Calculations on CdIn2GeSbAs3 [Cm] (-1.5% uniaxial strain along [010]) with B3LYP+SOC yield a calculated direct band gap of 0.441 eV, a ΔE vs. the undeformed cell of 1.572 meV atom⁻¹ and a uniaxial stress (+ tensile, − compressive) of -1.225 GPa.
Calculations on ordered Sr0.5Ca0.5PdO3 [No. 38] with DD-PBE0 yield a calculated direct band gap of 1.900 eV.
With v2-sregTM, we obtain for LiVF6 [C2/m] (+2.4% uniaxial strain along [001]) a calculated direct band gap of 3.219 eV.
Calculations on Mg2AsSbO6 [No. 148] with hybrid DFT (HSE06) yield a calculated direct band gap of 3.092 eV and a hole conductivity effective mass (directional harmonic mean) of 1.101 m_0.